Task: estimate the r2SCAN+D4 result for Ag2 K1 O4 Rb1 (Amm2, no. 38) (remark: doubtful).
Answer: hole mass (harmonic mean over directions) 5.003 m_e

Task: estimate the DFT-PBEsol result for InAl4P3As2 (I-4m2).
Answer: hole mass (harmonic mean over directions) 0.294 m_e, shear modulus (Hill average) 39.24 GPa, Young's modulus (Hill average) 100.7 GPa, elastic constant C11 138.7 GPa and elastic constant C12 34.64 GPa

Task: estimate the DFT (r2SCAN) result for As2 Cd2 Cu1 O8 (P-1, no. 2) (remark: doubtful).
Answer: hole mass (harmonic mean over directions) 2.884 m_e

Q: What does hybrid DFT (HSE06) give for O4 Sc1 Ta1 (Cmc21, no. 36) (remark: doubtful)?
A: The hole mass (harmonic mean over directions) is 1.550 m_e.

Task: estimate the DFT-PBEsol result for Sc2 Se3 (P21/m, no. 11).
Answer: hole mass (harmonic mean over directions) 0.350 m_e, shear modulus (Hill average) 25.09 GPa, Young's modulus (Hill average) 62.97 GPa, Poisson's ratio (Hill average) 0.255, longitudinal speed of sound in a polycrystal 4.079 km/s and transverse speed of sound in a polycrystal 2.340 km/s

Task: estimate the DFT (r2SCAN) result for Al2 Au2 S1 Se3 (P1, no. 1).
Answer: hole mass (harmonic mean over directions) 0.423 m_e, highest zone-centre vibration of the computed cell 405.3 cm⁻¹ and energy of mixing from AuAlS2 and AuAlSe2 in the P2/c structure 7.960 meV/atom

Q: What does r2SCAN+D3(BJ)-ATM give for O4 P1 Ta1 (Cm, no. 8)?
A: The hole mass (harmonic mean over directions) is 1.750 m_e.

Q: What does mBEEF give for Cd1 Cl2 H2 O2 Pb1 (P3m1, no. 156)?
A: The hole mass (harmonic mean over directions) is 1.844 m_e.